According to HSEsol, neutral interstitial Ba (Baᵢ) in Ba₄KOSb₃ (I4/mcm, no. 140) (36-atom cell) (remark: doubtful: a missing or small moment may come from starting with too little spin, or none) has a calculated largest gap near EF of 1.237 eV, a calculated energy separation between the highest filled and lowest empty states of 0.137 eV, a net magnetic moment of the simulation cell (spin only) of 0.000 Bohr magnetons and a highest spin magnetic moment among all atomic sites of 0.000 Bohr magnetons. According to LDA, the BiSb (11-20) surface (R3m, no. 160) (8.8 Å film) has an electron affinity of 4.4 eV. According to MACE-MPA-0 (machine-learned potential), CdHgSeTe (R3m, no. 160) has a volume of 34 A^3/atom. At the PBE+D3(BJ) level, Hf6S6Te5Se (P31m) shows a ΔEf of -1.3 eV atom⁻¹.